Simulation summary

Calculations on trigonal AgAu2 (P-3m1) with DFT-r2SCAN yield an electrons per atom (filled shells, Ag 4d) of 9.9, a band centre from the Fermi level (filled shells, Ag 4d) of -4.55 eV, an electrons per atom (filled shells, Au 5d) of 9.8 and a band centre from the Fermi level (filled shells, Au 5d) of -4.25 eV.